DFT results

| compound | system | method | remark | local spin population from Voronoi analysis [electrons] |
|---|---|---|---|---|
| monoclinic hafnia | defect pair of indium substituting for hafnium and fluorine substituting for oxygen, charge -1, spin 1/2, on the O site with 3 Hf at a mean 2.08 Å, about C1 symmetry, nucleus: Hf with 7 O at 2.06 to 2.24 Å, 4.01 Å from the atom with the most spin | PBEsol on HSE06 geometries | this charge is never the stable one | 0.018 |